First-principles data

According to r²SCAN, La4Mg3Pd (P4/mmm) has a colour CIELAB (L*) of 79, a colour CIELAB (a*) of 4, a colour CIELAB (b*) of -1 and a colour CIELAB (C*) of 4.

According to r²SCAN, SrCa2Cu2Ge2 (R-3m) has a formation energy of -0.5 eV/atom.